Calculations on the band of the antisymmetric Hf-Cl stretch of Cl bonded to Hf (one mode per cell) at the reacting site after the step O-H* + HfCl4 → O-HfCl3* + HCl on dimerized Si(100)-(2×1) slab with one Si–OH and one Si–H bond per dimer (all Si–OH on the same side of the row) (lateral cell size 1.2 nm²) with rev-vdW-DF2 (remark: the product may have lower forms) yield an average bond length for the stretching mode of 2.349 angstrom.